DFT results

K2NaAs (F-43m); MACE-MPA-0 (machine-learned potential); longitudinal speed of sound in a polycrystal: 3.474 km/s; transverse speed of sound in a polycrystal: 1.716 km/s; elastic Debye temperature: 187.5 K
LiNbOsSi (F$\bar{4}$3m); MACE-MPA-0+D3(BJ) (machine-learned potential); longitudinal speed of sound in a polycrystal: 6.133 km/s; transverse speed of sound in a polycrystal: 2.964 km/s; elastic Debye temperature: 416.2 K
Cd3SnSe4 (Pm-3m); DFT (PBEsol); longitudinal speed of sound in a polycrystal: 3.965 km/s; transverse speed of sound in a polycrystal: 2.098 km/s; elastic Debye temperature: 244.9 K
NbWPd$_2$ (Pmmm); DFT (PBEsol); longitudinal speed of sound in a polycrystal: 5.412 km/s; transverse speed of sound in a polycrystal: 2.841 km/s; elastic Debye temperature: 381.1 K